Calculated properties

* tetragonal intermetallic WMn4Ni8Hg8 (P4/m, no. 83): r2SCAN (remark: the magnetic order is undecided) maximum on-site magnetic moment 3.43 Bohr magnetons, magnetization 0.53 T, Fermi-level spin polarization magnitude 17 %, energy advantage of parallel spin alignment over the best alternative arrangement 3 meV per magnetic atom
* monoclinic nickel palladium silicide (NiPd3Si4) (P2_1/m, no. 11): r2SCAN elastic shear modulus 70 GPa, E 185 GPa
* orthorhombic Ac3GeSe2 (Immm, no. 71), (001) facet: r2SCAN specific surface energy 0.68 J/m²
* Pd5Zn (Cmcm): r2SCAN E_form -0.20 eV/atom